Calculated properties

1. Fe₃Cl₈ in #152: r²SCAN+U+rVV10 enthalpy of formation -1.07 eV per atom